wurtzite GaN [P63mc], +1% [1-100] uniaxial strain / DFT (PBEsol) / average strain perpendicular to the loading direction: -0.242 %
wurtzite BeO / MACE-MPA-0 (machine-learned potential) / lowest optical-branch frequency at the BZ center (negative for an imaginary mode): 304.9 cm^-1
TaScBa2O6 [P4/mmm] / SevenNet-l3i5 (machine-learned potential) / mean atomic volume: 14.5 Å^3/atom
ordered Ta0.5Nb0.5Co2 [P-6m2] / PET-OMat-S (machine-learned potential) / lowest optical-branch frequency at the BZ center (negative for an imaginary mode): 42.04 cm^-1
TiGeO4 [R-3m], at the lattice parameters of SnGeO4 / DFT (PBEsol) (remark: doubtful) / m_h* (harmonic average over directions): 2.041 m₀
trigonal Te, -2% [11-20] uniaxial strain / PBE+D3(BJ) / lowest optical-branch frequency at the BZ center (negative for an imaginary mode): 78.26 cm^-1
HgKSb [P63/mmc], -1.5% [1-100] uniaxial strain / PET-OMAD-S (machine-learned potential) / strain energy E_s: 1.641 meV/atom / uniaxial stress σ (positive in tension): -1.024 GPa
CsCl-type AlRu, +2% (001) biaxial strain, out-of-plane dimension fixed / MACE-MPA-0 (machine-learned potential) / strain energy E_s: 14.72 meV/atom / average in-plane stress (σ_xx + σ_yy)/2 (tensile > 0): 8.200 GPa